First-principles data

* orthorhombic ZrIr [Cmcm]: RPBE (remark: not checked against measurements) ballistic-limit conductance per cross-sectional area, current crossing the (111) plane 0.542 ×10¹⁵ S/m², orientation-averaged ballistic conductance per unit area 0.432 ×10¹⁵ S/m²
* Ni(100) slab, initially bare, with H surface coverage of 8.3 atoms per square nanometre, removal of one surface atom as Ni(g), lateral cell area of 0.96 nm²: rev-vdW-DF2//r2SCAN+rVV10 (remark: not checked against measurements; an upper bound; its electronic state is in doubt) E_rem, lowest value among the sites found, any ligands sourced from the surface 5.54 eV
* clean 2×1 surface of pseudomorphic Si0.75Ge0.25(001) with the Si in-plane lattice parameter (in-plane strain −1.0%), reaction PH3(g) → PH2* + H* (dissociative adsorption) at the two atoms of one dimer (bare Ge and bare Ge), 2.36 nm² slab cell: RPBE//r2SCAN+rVV10 (remark: not checked against measurements; one random arrangement of the alloy; the adsorbed state is at another site) E_ads of the unreacted molecule (negative = bound) -0.65 eV
* gas-phase ion-pair formation e⁻ + SeCl(OEt) → SeCl⁻ + OEt⁺ (rearranged) + e⁻: PBE0-D3(BJ)//ωB97X-D3(BJ) (remark: not checked against measurements) 0 K thermochemical limit for the reaction 6.26 eV
* HF/H3O⁺-mediated cleavage of the Ge–N bond in aqueous solution (oxidised germanium nitride surface modelled as a Ge(OH)3-NH2 cluster), 3 extra explicit H2O, [preassociated etchant] = 1 M, associative mechanism: ωB97M-V/SMD//B3LYP-D4 (remark: this method missed its lab check; the change with temperature is unreliable) ΔG‡(80 °C, largest rise from reactants or any earlier minimum) 53.1 kJ mol⁻¹, log10 of the per-bond transition state theory rate in s⁻¹ at 80 °C with 1 M preformed etchant complex 5.0
* SiMe2(NMe2)2 adsorbed on hydroxylated monoclinic ZrO2(-111), with 4.5 bridging OH per nm², adsorbed as the whole molecule, 0.75 per square nanometre: r2SCAN+rVV10 (remark: a bond of the surface opens) Bader charge on the adsorbate (net, positive for electron loss) 0.07 e, vacuum level shift ΔE_vac due to adsorption -0.58 eV
* a-TiO2 slab with 4.1 surface OH per nm², bis(ethylcyclopentadienyl)ruthenium adsorbed on a full inhibitor layer of bis(dimethylamino)dimethylsilane (bound by SiMe2(NMe2)2 + H* → SiC4H12N* + C2H7N; 2.0 per nm²), 1.46 nm² supercell, gas pressure 10 Pa: transition-state theory on HSE06-D3(BJ)//r2SCAN+rVV10 (remark: not checked against measurements; one patch of a glass that a learned potential made; with estimated vibrations) log₁₀ of the equilibrium fractional surface coverage of the undissociated molecule at 250 °C, reactions excluded -6.6
* TiH(NH2)/TiN(100) with mixed N/Ti termination: r2SCAN+rVV10//rev-vdW-DF2 (remark: the same calculation in rev-vdW-DF2 missed its lab check) formation energy with respect to solid Ti and gas-phase NH3 -0.93 eV
* Ti5Si3 [P63/mcm], Ti vacancy: r2SCAN meta-GGA (remark: not checked against measurements; uses lower magnetic states in which it wasn't relaxed) migration volume along c 0.9 Å³, Vineyard attempt frequency along c 32 THz, magnitude of the imaginary frequency at the saddle point along c 4.9 THz
* gaseous BH(NMe2)2, name: bis(dimethylamino)borane: ωB97M-V//ωB97X-D3(BJ) ΔE for cation relaxation from the neutral equilibrium structure -0.08 eV
* aqueous cleavage of the Si-O bond of Si(C2H5)(OH)2-OSiH3 (a cluster model of a low-k film or a silane's monolayer) by HF2⁻, with 3 extra explicit water molecules and 1 M etchant, via an associative route: PBE0-D3(BJ)/SMD//B3LYP-D4 (remark: this method missed its lab check; a lower path may exist) ΔG‡(25 °C, largest rise from reactants or any earlier minimum) 68.2 kJ mol⁻¹, per-bond log10 TST rate (rate in s⁻¹) for 1 M etchant at T = 25 °C 0.8
* tetragonal Pt5SiSb [P4/mmm], r²SCAN geometry: HSE06 hybrid DFT average carrier speed at the Fermi level 5.86 ×10⁵ m/s